Computed values

amorphous form of InGaZnO4, Zn atom (bonded to 4 O; 3.84 Å from the defect) at interstitial H (charge +1; as a hydroxyl; nearest metals Ga at 2.4 Å, Zn at 2.6 Å, Ga at 2.6 Å, Ga at 3.1 Å and Zn at 3.1 Å) by DFT-r2SCAN (remark: not checked against measurements; a learned potential made the glass; without the cell's charged background, about 0.2 eV higher per unit of positive charge; with the core hole its sign may differ) → Zn 1s binding energy shift in the initial-state approximation, relative to the Zn mean in the pristine film -0.59 eV, initial-state Zn 1s core-level binding energy shift relative to the same atom in the defect-free structure -0.07 eV